compound; symmetry; system; theory; theoretical band gap [eV]
Cu3InSe4; I-42m; (100) surface, 14.0 Å film; HISS; 0.0
Fe6AlSi5; Immm; -; DFT-HSE06; 0.0
Mg8ScPt6(10-11) surface; R-3, No. 148; 12.3 Å film; r2SCAN+SOC; 0.0
Mg2Cd3Se2Te3; Cm; (010) surface, 8.9 Å film; DFT-HSE06; 2.6
SrNi4Ga2; I4/mcm, No. 140; -; DFT-HSE06; 0.0
CaHgO2(11-20) surface; P63/mmc, No. 194; 5.3 Å film; HISS; 4.3
CaMgCu(0 1 0) surface; P21/c, No. 14; 8.5 Å film; DFT-HSE06; 0.0
RuRh2Pt; I-4m2; (100) surface, 3.8 Å film; HSE03; 0.0